Calculated properties

[LDA on r²SCAN+rVV10 geometries] Pca2_1 ZrO2 (100) slab in vacuum (6 cation layers), polar axis c, 1×2 cell, bare, doped with 1 La for Zr and 1 interstitial H per 51 Å² cell, dopants in the second cation layer (remark: not checked against measurements; includes a move of the H to the surface): E_sol (from H2O and hexagonal La2O3, releasing m-ZrO2) = -0.673 eV per La, doping-induced change in the vacuum level difference (dopant-side surface minus opposite surface) = -1.54 eV
[r²SCAN+rVV10] a free-standing (101) film of 6 cation layers cut from tetragonal (P42/nmc) HfO2, indexed on a 3.6 × 3.6 × 5.2 Å cell, bare, doped with 1 La for Hf and 1 interstitial H per 45 Å² cell, dopants in the middle layers (remark: not checked against measurements; the doped film is only metastable): E_sol (from H2O and hexagonal La2O3, releasing m-HfO2) = 0.611 eV per La, abs. change in face-to-face E_vac offset (doped vs. undoped) = 0.21 eV
[PBEsol on r²SCAN+rVV10 geometries] Pca2_1 Hf0.5Zr0.5O2 (100) slab in vacuum (6 cation layers), polar axis c, Hf and Zr in alternate planes, 1×2 cell, bare, doped with 2 La for Hf and 1 O vacancy per 51 Å² cell, dopants in the outermost cation layer at the face with the lower vacuum level before doping (remark: not checked against measurements; the doped film is only metastable): solution energy E_sol of La from hexagonal La2O3, with release of monoclinic HfO2 = -0.473 eV per La, doping-induced change in the vacuum-level step (face with the higher undoped vacuum level minus face with the lower) = 1.83 eV